| compound | case | theory | result |
|---|---|---|---|
| transition state of the gas-phase protolysis ScCp2Cl + HCOOH → Sc(HCOO)Cp2 + HCl | on the singlet potential energy surface | ωB97X-D3(BJ) | H-Cl distance (forming bond) 1.34 Å; Mayer bond order of the developing hydrogen–chlorine bond 0.81 |
| the reactant complex of the gas-phase protolysis MoOCl4 + CH3SH → MoO(CH3S)Cl3 + HCl | singlet | ωB97X-D3(BJ) | H-Cl internuclear distance for the bond formed in going from reactants to products 2.98 Å; Mayer bond order (MBO) of the H–Cl bond created during the reaction 0.00 |
| gas-phase protolytic ligand exchange between RhCl3 and (CH3)3CNH2 forming Rh((CH3)3CNH)Cl2 and HCl | - | ωB97X-D3(BJ) | length of the new hydrogen–chlorine bond in the second reaction product 1.28 Å; MBO(H–Cl) for the new bond in the second product 0.99 |
| gas-phase reactant complex of SnCl2 + CH3C(O)OH -> Sn(CH3C(O)O)Cl + HCl (protolysis) | singlet state | ωB97X-D3(BJ) | H-Cl internuclear distance for the bond formed in going from reactants to products 2.07 Å; Mayer bond order (MBO) of the H–Cl bond created during the reaction 0.16 |
| SnCl3I + HI → SnCl2I2 + HCl TS (protolysis, gas phase) | on the singlet potential energy surface | ωB97X-D3(BJ) | H-Cl distance (forming bond) 1.56 Å; Mayer bond order of the developing hydrogen–chlorine bond 0.45 |
| Ti(OH)2Cl2 + H2O → Ti(OH)3Cl + HCl TS (protolysis, gas phase) | on the singlet potential energy surface | ωB97X-D3(BJ) | H-Cl distance (forming bond) 1.52 Å; Mayer bond order of the developing hydrogen–chlorine bond 0.55 |
| InCl2I + HI → InClI2 + HCl TS (protolysis, gas phase) | on the singlet potential energy surface | ωB97X-D3(BJ) | H-Cl distance (forming bond) 1.74 Å; Mayer bond order of the developing hydrogen–chlorine bond 0.30 |